First-principles data

Ge2Te3 (P-31m) by r2SCAN+rVV10 → density of states at the Fermi level 0.389 per eV per atom
Zr3NiP2 (Pnma) by r2SCAN → density of states at the Fermi level 0.55 per eV per atom